Simulation summary

second transition state in the aqueous cleavage of the Ge-H bond of GeH(GeH3)2-H (a cluster model of germanium) by NH2O⁻, 3 further explicit waters, etchant at 1 mol/L, associative path; at this point: Ge-H breaks and 2 H transfers | ωB97M-V/SMD//B3LYP-D4 | Ge-H Wiberg bond order (bond to the leaving group): 0.18 | intrinsic atomic orbital charge on the central Ge: 0.48 e | intrinsic atomic orbital charge on the leaving H: -0.30 e
second transition state in the aqueous oxidation of the Ge-H bond of Ge(SiH3)2(OH)-H (a cluster model of SiGe) by H2O2, 3 further explicit waters, etchant at 1 mol/L, multistep oxidation; at this point: H-O forms, Ge-H breaks and O-O breaks | ωB97M-V/SMD//B3LYP-D4 (remark: probably too high, as this functional overestimates saddles with a long O-O bond) | Ge-H Wiberg bond order (bond to the leaving group): 0.69 | intrinsic atomic orbital charge on the central Ge: 0.58 e | intrinsic atomic orbital charge on the leaving H: -0.04 e